Simulation summary

gaseous Mn(SiH3)(CO)5, name: pentacarbonyl(silyl)manganese; ωB97M-V//ωB97X-D3(BJ); C 2p component of the MO hosting the attached electron after geometry relaxation of the anion 37 %; Mn 3d component of the MO hosting the attached electron after geometry relaxation of the anion 27 %; O 2p component of the MO hosting the attached electron after geometry relaxation of the anion 21 %; C 2s component of the MO hosting the attached electron after geometry relaxation of the anion 8 %; residual weight of the relaxed anion's extra-electron orbital after projecting out the occupied free-atom shells 5 %; r_rms of the extra electron's orbital in the relaxed anion 1.9 angstrom